Calculated properties

Compound, Case, Theory, Remark, "Kinetic isotope effect on the reverse rate, hydrogen over deuterium (at 125 °C)", "Kinetic isotope effect on the reverse rate, hydrogen over deuterium (at 400 °C)"
As dangling bond with mixed Al/Ga/In back bonds (one of each) near the As-terminated In0.5Ga0.5As(001)/Al2O3 interface, "1.1 Å into the In0.5Ga0.5As from interface 1, the upper As-terminated (001) face of In0.5Ga0.5As against Al2O3, total charge 0, reaction: As-H + H′2 → As-H′ + HH′", r²SCAN + harmonic transition-state theory, "one path at one site in one model; an end point may not be fully relaxed; more than one step, with one saddle converged; the path dips below its end; only H's modes are counted; no tunnelling; not checked against measurements", 4.2, 2.7